## oxygen interstitial near the heterointerface of an amorphous ZrO$_{2}$ film on amorphous SiO$_{2}$, 0.6 Å into the amorphous ZrO2 from interface 1, bonded to 2 O at charge +2, bonded to 2 Si + 1 Zr at charge -2
HISS results
remark: one site in one model; the defect moves or rebonds away from this site; its depth differs with its charge; the same calculation in HSE06 missed its lab check
E$_{t}$ − E$_{v}$ (+2/+1), a-ZrO$_{2}$: 0.37 eV

## oxygen interstitial near the heterointerface of an amorphous ZrO$_{2}$ film on amorphous Al$_{2}$O$_{3}$, 4.9 Å into the amorphous Al2O3 from interface 1, bonded to 2 Al + 1 O at charge +2, bonded to 4 Al at charge -2
hybrid DFT (HSE06) results
remark: one site in one model; this method missed its lab check
E$_{t}$ − E$_{v}$ (+1/0), a-ZrO$_{2}$: 1.05 eV
conduction band minimum of amorphous ZrO$_{2}$ minus the (+1/0) charge transition level: 4.01 eV
E$_{t}$ − E$_{v}$ (+1/0), a-Al$_{2}$O$_{3}$: 0.94 eV
conduction band minimum of amorphous Al$_{2}$O$_{3}$ minus the (+1/0) charge transition level: 4.50 eV